Calculated properties

r2SCAN ΔSCF on r2SCAN+rVV10 geometries run on adsorbate-free Ru(0001), Si atom (bonded to 3 O and C) of intact adsorbed (3-aminopropyl)triethoxysilane, surface concentration Γ = 0.63 nm⁻² (remark: its lab check passed, but had no case like this) finished: binding energy of the Si 2p3/2 photoemission line (zero at the Fermi level, calibrated using one measured line) = 102.71 eV
PBEsol ΔSCF on r2SCAN+rVV10 geometries run on hydrogen-passivated Si0.5Ge0.5(100)-2×1 surface (one H on each dimer atom), surface Si atom (bonded to 3 Ge, and to W of the adsorbate; 0.1 Å below the adsorbate-free surface's top heavy atom) beside the adsorbed product of the step Si-H* + WF6 → Si-WF5* + HF, surface concentration Γ = 0.82 nm⁻² (remark: its lab check passed, but had no case like this; one random arrangement of the alloy; the product may have lower forms; less sure, as electrons probably drifted into a level that the hole pulls down) finished: Si 2p3/2 binding energy (referenced to the vacuum level of the adsorbate-free surface, calibrated to one measured line) = 104.19 eV, Si 2p3/2 relative binding energy (substrate line set to zero) = 0.11 eV
HSE06 ΔSCF on r2SCAN+rVV10 geometries run on α-cristobalite SiO2(101) with 4.9 single silanols per nm², surface Si atom (bonded to 4 O, and to N of the adsorbate; 1.2 Å below the adsorbate-free surface's top heavy atom) beside the adsorbed product of the step O-AlMe2* + N2H4 → O-AlMe(NHNH2)* + CH4 (earlier: AlMe3 monomer binds at O-H and loses Me as CH4), coverage 0.61 per nm² (remark: its lab check passed, but had no case like this; the product may have lower forms) finished: Si 2p3/2 binding energy (referenced to the vacuum level of the adsorbate-free surface, calibrated to one measured line) = 109.16 eV, Si 2p3/2 relative binding energy (substrate line set to zero) = 0.47 eV
r2SCAN ΔSCF on r2SCAN+rVV10 geometries run on a-HfO2 with F coverage of 6.7 nm⁻², Si atom (in Cl3Si; bonded to 3 Cl, and to O of the surface) of reacted SiCl4 (split into Cl3Si (on O) and Cl (on Hf)), surface concentration Γ = 0.84 nm⁻² (remark: its lab check passed, but had no case like this; one small patch, and a learned potential made the glass; the surface is metastable, as it has a lower form; other products may be lower) finished: Si 2p3/2 binding energy (referenced to the vacuum level of the adsorbate-free surface, calibrated to one measured line) = 109.02 eV
PBEsol ΔSCF on r2SCAN+rVV10 geometries run on MgO(100) (clean surface), Si atom (bonded to 3 H and N, and to O of the surface) of intact adsorbed SiH3(NMe2), surface concentration Γ = 0.71 nm⁻² (remark: its lab check passed, but had no case like this) finished: Si 2p3/2 binding energy (referenced to the vacuum level of the adsorbate-free surface, calibrated to one measured line) = 105.26 eV
r2SCAN ΔSCF on r2SCAN+rVV10 geometries run on GaN(10-10) (clean surface), Si atom (in C2H7Si; bonded to H and 2 C, and to N of the surface) of reacted SiHMe3 (split into C2H7Si (on N) and CH3 (on Ga)), surface concentration Γ = 1.01 nm⁻² (remark: its lab check passed, but had no case like this; other products may be lower) finished: Si 2p3/2 binding energy (referenced to the vacuum level of the adsorbate-free surface, calibrated to one measured line) = 106.06 eV
PBEsol ΔSCF on r2SCAN+rVV10 geometries run on adsorbate-free β-Si3N4(10-10), surface Si atom (bonded to 3 N; 0.2 Å below the adsorbate-free surface's top heavy atom; Si-N 1.64 to 1.67 Å) beside reacted SiCl4 (split into Cl2Si (on N) and 2 × Cl (on Si)), surface concentration Γ = 0.76 nm⁻² (remark: its lab check passed, but had no case like this; other products may be lower) finished: Si 2p3/2 binding energy (referenced to the vacuum level of the adsorbate-free surface, calibrated to one measured line) = 108.27 eV, Si 2p3/2 relative binding energy (substrate line set to zero) = 1.00 eV
HSE06 ΔSCF on r2SCAN+rVV10 geometries run on adsorbate-free Si(100) with buckled Si-Si dimers in a p(2×2) arrangement, surface Si atom (bonded to 3 Si, and to N of the adsorbate; 0.3 Å below the adsorbate-free surface's top heavy atom; one of 2 alike) beside the adsorbed product of the step Ti(NMe2)4 → Ti(NMe2)3* + NMe2*, surface concentration Γ = 0.85 nm⁻² (remark: its lab check passed, but had no case like this; the product may have lower forms) finished: Si 2p3/2 binding energy (referenced to the vacuum level of the adsorbate-free surface, calibrated to one measured line) = 104.80 eV, Si 2p3/2 relative binding energy (substrate line set to zero) = 0.51 eV
r2SCAN ΔSCF on r2SCAN+rVV10 geometries run on clean, symmetrically dimerized (2×1) diamond(100) surface, Si atom (in C2H6ClSi; bonded to 2 C and Cl, and to C of the surface) of reacted SiMe3Cl (split into C2H6ClSi (on C) and CH3 (on C)), surface concentration Γ = 0.99 nm⁻² (remark: its lab check passed, but had no case like this; other products may be lower) finished: Si 2p3/2 binding energy (referenced to the vacuum level of the adsorbate-free surface, calibrated to one measured line) = 106.68 eV
HSE06 ΔSCF on r2SCAN+rVV10 geometries run on hydroxylated α-Al2O3(0001), with 15.3 bridging OH per nm², Si atom (in a molecule with no bond to the surface; bonded to 4 O) of intact adsorbed Si(OEt)4, coverage 0.73 per nm² (remark: its lab check passed, but had no case like this) finished: Si 2p3/2 binding energy (referenced to the vacuum level of the adsorbate-free surface, calibrated to one measured line) = 107.09 eV
r2SCAN ΔSCF on r2SCAN+rVV10 geometries run on uncovered (111) face of CoSi2 with a terminal silicon–cobalt–silicon trilayer, surface Si atom (bonded to 3 Co and 2 Si, and to Br and Ti of the adsorbate; 0.1 Å below the adsorbate-free surface's top heavy atom) beside reacted TiBr4 (split into Br3Ti (on Co and Si) and Br (on Co and Si)), surface concentration Γ = 0.91 nm⁻² (remark: its lab check passed, but had no case like this; other products may be lower) finished: binding energy of the Si 2p3/2 photoemission line (zero at the Fermi level, calibrated using one measured line) = 99.47 eV, Si 2p3/2 relative binding energy (substrate line set to zero) = 0.08 eV, initial-state term of ΔEB(Si 2p3/2) relative to the substrate line = 0.09 eV, core-hole screening contribution to the Si 2p3/2 BE shift relative to the substrate signal = -0.01 eV
PBEsol ΔSCF on r2SCAN+rVV10 geometries run on adsorbate-free Ta(110), Si atom (in H3NSi3; bonded to H and N, and to 2 Ta of the surface) of reacted trisilylamine (split into H3NSi3 (on Ta) and 6 × H (on Ta)), surface concentration Γ = 0.81 nm⁻² (remark: its lab check passed, but had no case like this; other products may be lower) finished: binding energy of the Si 2p3/2 photoemission line (zero at the Fermi level, calibrated using one measured line) = 99.60 eV
PBEsol ΔSCF on r2SCAN+rVV10 geometries run on bare β-Ga2O3(010), Si atom (in Cl4Si2; bonded to 2 Cl and Si, and to O of the surface; Si-Cl 2.04 Å, Si-Si 2.36 Å, Si-surface O 1.60 Å) of reacted Si2Cl6 (split into Cl4Si2 (on O) and 2 × Cl (on Ga)), coverage 0.73 per nm² (remark: its lab check passed, but had no case like this; the surface is metastable, as it has a lower form; other products may be lower) finished: Si 2p3/2 binding energy (referenced to the vacuum level of the adsorbate-free surface, calibrated to one measured line) = 107.38 eV
RPBE ΔSCF on r2SCAN+rVV10 geometries run on adsorbate-free Al(111), Si atom (in SiH2; bonded to 2 H, and to 3 Al of the surface) of the adsorbed product of the step SiH2Cl* → SiH2* + Cl* (earlier: SiH2Cl2 dissociates at its bond to Cl), surface concentration Γ = 0.91 nm⁻² (remark: its lab check passed, but had no case like this; the product may have lower forms) finished: binding energy of the Si 2p3/2 photoemission line (zero at the Fermi level, calibrated using one measured line) = 99.32 eV
PBEsol ΔSCF on r2SCAN+rVV10 geometries run on GaAs(110) (clean surface), Si atom (bonded to 4 O) of intact adsorbed Si(OEt)4, surface concentration Γ = 0.74 nm⁻² (remark: its lab check passed, but had no case like this) finished: Si 2p3/2 binding energy (referenced to the vacuum level of the adsorbate-free surface, calibrated to one measured line) = 108.05 eV
PBEsol ΔSCF on r2SCAN+rVV10 geometries run on 4H-SiC slab with a bare (11-20) face, Si atom (in ClH2Si; bonded to 2 H and Cl, and to C of the surface) of reacted SiH2Cl2 (split into ClH2Si (on C and Si) and Cl (on Si)), surface concentration Γ = 0.93 nm⁻² (remark: its lab check passed, but had no case like this; other products may be lower) finished: Si 2p3/2 binding energy (referenced to the vacuum level of the adsorbate-free surface, calibrated to one measured line) = 107.08 eV, Si 2p3/2 relative binding energy (substrate line set to zero) = 1.51 eV
PBEsol ΔSCF on r2SCAN+rVV10 geometries run on hydroxylated anatase TiO2(001) surface (4.7 terminal OH/nm²), Si atom (in C7H20NSi, which has no bond to the surface; bonded to 3 C and N) of reacted SiMe3(NEt2) (turned into C7H20NSi (with H from the slab, with no bond to the surface)), surface concentration Γ = 0.78 nm⁻² (remark: its lab check passed, but had no case like this; the real surface's full reconstruction is left out; other products may be lower) finished: Si 2p3/2 binding energy (referenced to the vacuum level of the adsorbate-free surface, calibrated to one measured line) = 107.21 eV
HSE06 ΔSCF on r2SCAN+rVV10 geometries run on dimerized Ge(100) (2×1) fully covered by OH/H pairs, one per dimer, with the OH groups in line along one side of the row, Si atom (in SiH2; bonded to 2 H, and to O and Ge of the surface) of reacted Si2H6 (split into H3OSi (with OH from the slab, on Ge) and H4Si (with no bond to the surface)), surface concentration Γ = 0.78 nm⁻² (remark: its lab check passed, but had no case like this; other products may be lower) finished: Si 2p3/2 binding energy (referenced to the vacuum level of the adsorbate-free surface, calibrated to one measured line) = 105.67 eV